Computed values

compound & space group & system & functional & remark & result \\
\hline
Cl transfer to the surface (WO2Cl2* → WO2Cl* + Cl*) on the Si-terminated (112) slab of tetragonal WSi2 with a preadsorbed I layer of 5.6 atoms nm⁻² & - & 1.24 nm² cell & harmonic transition-state theory on optB88-vdW//rev-vdW-DF2 & the same calculation in rev-vdW-DF2 missed its lab check on clean surfaces' barriers; the surface itself rearranges; the layer rearranges into a lower form than its reference; an adsorbed state may be short-lived; the saddle has no imaginary mode on a rigid slab; counts from the reactant's rearranged layer; the top may be too high, as its layer is in a higher form than the reactant's; may include a further rebuilding of the surface; may be too fast, as any rise to the separated fragments isn't counted & log10 of the forward rate constant in s⁻¹ (200 °C) 7.1; log10 of the forward rate constant in s⁻¹ (300 °C) 8.1; log10 of the forward rate constant in s⁻¹ (400 °C) 8.7 \\
hydroxylated monoclinic HfO2(-111), with 2.3 terminal OH and 2.3 bridging OH per nm² & - & band of the antisymmetric Hf-O stretch of O bonded to three Hf and Mo (mixed with the Mo-O stretch of OH bonded to Hf and Mo; the 3rd highest in wavenumber of 3 such; one mode per cell) at the reacting site after the step O-MoF5* + H2O → O-MoF4(OH)* + HF (earlier: MoF6 binds at O-H and loses F as HF), 1.3 nm² cell & GGA-PBEsol & such values missed their lab check in r2SCAN+rVV10; other bonds also changed, which the equation doesn't show; the product may have lower forms; less sure, as it couples to atoms that were held & harmonic wavenumber 459 cm-1 \\
a-InGaZnO (In:Ga:Zn = 1:3:6) & - & random atom, defect-free & LAK ΔSCF on r²SCAN geometries & not checked against measurements; a learned potential made the glass & core-level In 3d binding-energy shift (relative to its element's mean in the defect-free film, mean over 16 sites) 0.09 eV; core-level In 3d binding-energy shift (relative to its element's mean in the defect-free film, lowest of 16 sites) -0.31 eV; core-level In 3d binding-energy shift (relative to its element's mean in the defect-free film, highest of 16 sites) 0.43 eV; scatter (1σ) of the core-level In 3d binding-energy shift (over 16 sites) 0.24 eV; core-level In 3d binding-energy shift (relative to its element's mean in the defect-free film, mean over the 8 sites where it's bonded to 5 O) 0.06 eV; core-level In 3d binding-energy shift (relative to its element's mean in the defect-free film, mean over the 7 sites where it's bonded to 6 O) 0.08 eV \\
Al(dmap) adsorbed on Al-terminated Ni2Al3(10-11) & - & dmap: 1-dimethylamino-2-propoxide & rev-vdW-DF2 & - & C-N bond length within the adsorbate 1.48 Å \\
adsorbate-free RuAl(110) & - & ordered monolayer of the alkyne C10H18 (R-C≡CH → RCC* + ½ H2, R = octyl), 3.99 molecules per nm², 1 per cell & r²SCAN+rVV10 on rev-vdW-DF2 geometries & not checked against measurements; r2SCAN+rVV10's magnetism here may be an artefact & reaction energy per molecule (from the uncoated surface and the gas, negative if favourable) -3.07 eV; work function of the uncoated surface 4.81 eV \\
Si & Fd-3m, #227 & decohesion at a (111) layer of interstitial copper atoms, 1.95 Cu per nm² or 1 per 4 primitive cells of the plane, neutral cell, cut between atomic planes 2.36 Å apart, with Cu on the relaxed surface after cleaving & r2SCAN meta-GGA & - & Bader charge of Cu -0.13 e; height of Cu above the outermost host atom -2.30 Å \\
a-Si2N2O whose surface holds 1.7 NH2, 3.4 OH and 3.4 NH per nm² & - & surface N atom (bonded to 2 H and 2 Si; donating an H bond to Br, donating an H bond to N; 2.1 Å below the adsorbate-free surface's top heavy atom) beside reacted HBr (split into Br (with no bond to the surface) and H (on N)), coverage 0.85 per nm² & r²SCAN+rVV10 & one small patch, and a learned potential made the glass; the surface is metastable, as it has a lower form; other products may be lower & shortest bond length N-H 1.03 Å; longest bond length N-H 1.08 Å; bond length N-Si 1.79 Å; hydrogen-bond length from H to its acceptor (donated to N) 2.02 Å; hydrogen-bond length from H to its acceptor (donated to Br) 2.08 Å \\
Ti2AlN & P63/mmc & interstitial Be & r2SCAN meta-GGA & - & magnetic moment of Be 0 μB; relaxation volume 4.1 Å³; shortest Be-Al distance 2.15 Å; shortest Be-Ti distance 2.73 Å \\
ring-opening step cyclo[C(O)CCHCHCCCH2CH2]* -> CHCHCC(O)CH2CH2CC* on the Ir(100) surface & - & - & rev-vdW-DF2 & - & C-C distance in the transition state (breaking bond) 1.92 Å; magnitude of the transition state's imaginary frequency (rigid slab) 445 cm-1; net Bader charge on the adsorbate in the transition state -1.01 e; zero-point correction to the forward barrier -0.06 eV \\
gaseous In(OH)(Me-amd) & - & name: (N,N'-dimethylacetamidinato)(hydroxo)indium & ωB97M-V//ωB97X-D3(BJ) & not checked against measurements & adiabatic ionization energy 6.12 eV \\
a-SiO2 surface model carrying 1.4 free OH per square nanometre & - & recoil ejection of Si from the surface, kick along the outward normal to the Si atom, which has 4 Si-O bonds to the surface and lies 1.27 Å below the highest atom, 1.45 nm² cell at 0 K, one trajectory after a recoil of 23.43 eV & r²SCAN molecular dynamics & a learned potential made the glass & rise of the Si (at 43.38 fs) 3.53 Å; rise of the Si (at 55.38 fs) 4.00 Å; rise of the Si (at 71.88 fs) 4.54 Å; rise of the Si (at 88.38 fs) 5.01 Å \\
CHCHCCH(ads) → CHCCHC(ads) + H(ads) on the Rh(100) surface & - & - & rev-vdW-DF2 & - & C-H distance in the transition state (breaking bond) 1.58 Å; magnitude of the transition state's imaginary frequency (rigid slab) 768 cm-1; net Bader charge on the adsorbate in the transition state -0.60 e; zero-point correction to the forward barrier -0.14 eV \\
amorphous Ga2O3 & - & O atom (bonded to 3 Ga; 2.74 Å from the defect) at interstitial H (charge -1; as a hydroxyl; nearest metals Ga at 2.4 Å, Ga at 2.5 Å, Ga at 2.8 Å, Ga at 3.0 Å and Ga at 3.0 Å) & r2SCAN meta-GGA & such values missed their lab check; a learned potential made the glass; metals trap two of the electrons; includes a lasting rearrangement of the glass & quadrupole coupling C_Q of ¹⁷O 6.99 MHz; field-gradient asymmetry η 0.15 \\
c-BN & - & H(i)-H(i) complex, charge +1, spin 1/2, about C3v symmetry, nucleus: B with 4 N at 1.51 to 1.61 Å and 1 H at 1.57 Å, 1.57 Å from the atom with the most spin, mean of 3 alike & HSE06 hybrid DFT & this charge is never the stable one & quadrupole coupling eQVzz/h of ¹¹B -0.71 MHz; field-gradient asymmetry η 0.01; net spin on the atom (in its Voronoi cell) 0.007 electrons; net s spin on the atom (in its PAW sphere) 0.005 electrons; net p spin on the atom (in its PAW sphere) -0.007 electrons \\
amorphous In-Zn oxide (In:Zn = 1:2) & - & O atom (bonded to 2 In and 2 Zn; 3.33 Å from the defect) at interstitial H (charge -1; as H on metal; nearest metals Zn at 1.6 Å, Zn at 1.9 Å, In at 2.2 Å, Zn at 3.0 Å and In at 3.4 Å) & HSE06 on r²SCAN geometries & such values missed their lab check; a learned potential made the glass; usually not the lowest form at this charge & quadrupole coupling C_Q of ¹⁷O 2.61 MHz \\
a single Co adatom on Cu(100) with a quarter monolayer of C & - & - & transition-state theory on r²SCAN+rVV10 & not checked against measurements; the added element's arrangement is assumed & rate per path of hopping in the easiest direction (25 °C) 3.4e+08 s⁻¹; rate per path of hopping in the easiest direction (100 °C) 2.3e+09 s⁻¹; rate per path of hopping in the easiest direction (250 °C) 2e+10 s⁻¹; rate per path of hopping in the easiest direction (400 °C) 6.5e+10 s⁻¹ \\
HfZrO4 & Pc & La on Zr's site next to Si on Hf's site, polar orthorhombic phase, Hf and Zr in alternate (001) planes, charge -1, C1 symmetry & PBEsol at r²SCAN's lattice & - & mean distance from Si to 4 O neighbours (for the defect's Si) 1.693 Å \\
SeZn & - & Cl(Se)-Li(Zn) complex, charge 0, C3v symmetry, local vibrational mode: the 2nd highest of 2 & r2SCAN meta-GGA & - & harmonic wavenumber 319 cm-1; harmonic wavenumber (64-site cell, one k-point) 315 cm-1; harmonic wavenumber (⁶Li in place of ⁷Li at the defect's Li) 342 cm-1 \\
ordered Mg0.25Zn0.75Se & P-43m, #215 & Nb(Zn) center, an ordered alloy & G0W0@r²SCAN + r²SCAN relaxation energies & less sure for a partly filled d or f shell; a charge may not be stable; an unsure finite-size correction; the host's gap may be too narrow; not converged with the cell's size; not checked against measurements & transition level above valence band (+3/+2) 0.49 eV \\
gas-phase ligand exchange SiH(N(CH3)2)3 + GeH4 ⟶ SiH2(N(CH3)2)2 + GeH3N(CH3)2 & - & - & PBE0-D3(BJ)//ωB97X-D3(BJ) & not checked against measurements & reaction enthalpy at 298 K 72.7 kJ/mol \\
(001)-oriented m-HfO2 (P21/c) between two rhodium (110) electrodes shorted to each other & - & 8 cation planes thick, clamped to the polar phase's lattice, twofold axis a along the polar phase's long axis, fcc Rh strained to fit the film, abrupt single-domain model, at the wider of its two interfaces & r²SCAN+rVV10 & not checked against measurements & distance from the film's outermost cations to the electrode's first plane 2.60 Å; buckling of the electrode's first plane 0.23 Å; Bader charge of the nearer half of the electrode 0.05 e/nm²; mean Bader charge of the film's outermost O -1.20 e; greatest height of the film's O beyond its outermost cations 1.16 Å \\
bulk ZnTe (F-43m) in which Br substitutes for 6.25% of the Te (N_Br = 1.1×10²¹ cm⁻³) & - & periodic array of neutral dopants, at the undoped r2SCAN+rVV10 lattice, no spin-orbit coupling & TASK on r²SCAN geometries & not checked against measurements & calculated band gap of the undoped host 2.618 eV \\
GaN & - & Al(Ga)-Si(Ga) complex, charge +1, Cs symmetry, local vibrational mode: the 3rd highest of 9 found about its light atoms, mainly a stretch of N-Si & PBEsol at r²SCAN's lattice & further local modes may be missing; may lie within the host's longitudinal optical band & harmonic wavenumber 752 cm-1 \\
zircon-type O4SiZr & - & Ca(Zr) center & DD-RSH-CAM & - & distance from the Ca atom to its nearest neighbour, O (charge 0) 2.18 Å; displacement of the Ca atom from the lattice site (charge 0) 0.21 Å; distance from the Ca atom to its nearest neighbour, O (charge -1) 2.19 Å; displacement of the Ca atom from the lattice site (charge -1) 0.10 Å; distance from the Ca atom to its nearest neighbour, O (charge -2) 2.27 Å; displacement of the Ca atom from the lattice site (charge -2) 0.00 Å \\
AsGa & - & C(i) center, charge +1, C2v symmetry, local vibrational mode: the 2nd highest of 2 & PBEsol at r²SCAN's lattice & - & harmonic wavenumber (64-site cell, one k-point) 766 cm-1 \\
rhombohedral perovskite AlLaO3 & - & N(O)-Si(Al) complex, charge +4, C1 symmetry, local vibrational mode: the highest of 5 found about its light atoms & PBEsol at r²SCAN's lattice & its lab check passed, but had no case like this & harmonic wavenumber 1015 cm-1 \\
HfO4Si & I4_1/amd, #141 & La(Hf)-H(i) complex, charge -1, spin 1/2, about C1 symmetry, nucleus: La with 8 O at 2.31 to 2.50 Å and 1 H at 2.62 Å, part of the defect, 2.62 Å from the atom with the most spin & HSE06 hybrid DFT & this charge is never the stable one & net spin on the atom (in its Voronoi cell) -0.003 electrons; net p spin on the atom (in its PAW sphere) -0.001 electrons; net d spin on the atom (in its PAW sphere) -0.002 electrons \\
free-standing (100) film of body-centred-tetragonal AlN, space group P42/mnm, 6 cation layers thick & - & indexed on a 5.3 × 5.3 × 3.1 Å cell, 2×1 cell, with 3 H2O taken up on each face per 33 Å² cell & LDA on r²SCAN+rVV10 geometries & not checked against measurements; sensitive to the arrangement of H & magnitude of the difference between its faces' vacuum levels 0.00 eV \\
Ta & Im-3m, #229 & vacancy-mediated Ca diffusion, on Ta's site, paired with a vacancy of Ta & PBEsol on r²SCAN geometries & not checked against measurements & migration barrier (in all three dimensions) 1.04 eV; top of the highest hop in which the guest moves (above the lowest guest-vacancy pair) 0.12 eV \\
Ag-doped Σ7 (321)[-111] symmetric tilt grain boundary of bcc Mo & - & substituting for Mo, 5.38 solute atoms per nm² & r2SCAN meta-GGA & the solute changed the boundary's structure & shortest Ag-Ag distance 2.73 Å; shortest Ag-Mo distance 2.78 Å; Bader charge of the Ag solute -0.32 e; expansion normal to the boundary, relative to the clean one 0.08 Å \\
F_O in amorphous In-Zn oxide (In:Zn = 1:3) & - & at an O site originally bonded to Zn at 1.95 Å, Zn at 1.99 Å, Zn at 2.04 Å, In at 2.08 Å & DD-PBE0 & a learned potential made the glass; not checked against measurements; one site in one model; one of its charges may have a lower form; may include the glass's own relaxation; the ion has left its site, so it's more like an interstitial near a neutral vacancy; includes a lasting rearrangement of the glass & transition level below conduction band (+1/-1) -0.69 eV \\
reaction AlH3(N(CH3)3)* → AlH2(N(CH3)3)* + H* on Al-terminated Al3Ta(110) precovered with 8.6 CH3O per nm² & - & 1.4 nm² cell & optB88-vdW//rev-vdW-DF2 & the same calculation in rev-vdW-DF2 missed its lab check on clean surfaces' barriers; the layer has a lower arrangement that the search missed; the surface itself rearranges; the layer rearranges into a higher form than its reference, and a lower one may exist; any barrier to entering the layer is left out; only an estimate, as no saddle converged & energy of the transition state relative to the gas-phase reactant -0.07 eV \\